Compound; Space group; Theory; Energy separation to the next valence band of the same spin [eV]
NaMnInF₆ (sodium manganese indium fluoride); P4₂nm; r²SCAN+U; 0.00
EuCrGeO5; Pbam; r²SCAN+U; 0.00
Li4MnIrO6; C2; r²SCAN+U; 0.19
Rb₃Pb₂PuS₆ (rubidium lead plutonium sulfide); C2/m; r²SCAN+rVV10; 0.29